Simulation summary

r2SCAN+rVV10 predicts that an I atom (bonded to Ti, and to Hf of the surface) of intact adsorbed TiI4 on amorphous HfO2 with 6.7 OH per nm² (coverage 0.84 per nm²) (remark: one small patch, and a learned potential made the glass) has a bond length I-Ti of 2.83 Å, a bond length I-Hf (to the surface) of 3.31 Å and a height above the adsorbate-free surface's top heavy atom of -0.3 Å.